Simulation summary

At the PBE0 level, chlorine on the sulfur site (ClS) (next to 4 Zn) in MgZn<sub>2</sub>S<sub>3</sub> (P31m) (on 1 of 18 sublattice sites) shows a calculated widest gap in the density of states around E<sub>F</sub> of 3.180 eV, a total magnetization of the cell of 1 Bohr magnetons and a max. atomic spin moment m<sub>s</sub> of 0.024 Bohr magnetons.
In experiments on Ga2O3 (C2/m), the band gap is 4.8 eV. According to M06-2X, β-gallium(III) oxide has a calculated widest gap in the density of states around E<sub>F</sub> of 8.184 eV and a calculated energy of the lowest unoccupied state relative to the highest occupied state of 8.184 eV.
At the DFT-PBEsol level, Cd substituting for In in a sheet of InSbGeTe4 (1 in 4) shows a calculated widest gap in the density of states around E<sub>F</sub> of 0.312 eV and a calculated energy of the lowest unoccupied state relative to the highest occupied state of 0.000 eV.
According to hybrid DFT (HSE06), mercury on the indium site (HgIn) (next to 2 Sb and 2 Te) in AgIn<sub>3</sub>Sb<sub>2</sub>Te<sub>2</sub> (P-4m2) (on 1 of 12 sublattice sites) has a calculated widest gap in the density of states around E<sub>F</sub> of 0.231 eV and a calculated energy of the lowest unoccupied state relative to the highest occupied state of 0.000 eV.
At the rev-vdW-DF2 level, Zr<sub>3</sub>Ni<sub>4</sub>Bi<sub>2</sub>Sb<sub>2</sub> (Fmm2) shows a calculated widest gap in the density of states around E<sub>F</sub> of 0.409 eV and a calculated energy of the lowest unoccupied state relative to the highest occupied state of 0.409 eV.
At the HSE06+D3 level, the neutral tellurium vacancy (VTe) (site 3 of 8) in BiSb<sub>5</sub>SeTe<sub>8</sub> (P1) (30-atom supercell) shows a calculated widest gap in the density of states around E<sub>F</sub> of 0.641 eV and a calculated energy of the lowest unoccupied state relative to the highest occupied state of 0.641 eV.
At the hybrid DFT (HSE06) level, CsNa2Bi (P-3m1) shows a calculated widest gap in the density of states around E<sub>F</sub> of 0.418 eV and a calculated energy of the lowest unoccupied state relative to the highest occupied state of 0.418 eV.
According to HSE12, nitrogen on the oxygen site (NO) in antiperovskite rubidium auride oxide (Pm-3m) (on 1 of 7 sublattice sites) (remark: doubtful) has a calculated widest gap in the density of states around E<sub>F</sub> of 0.719 eV.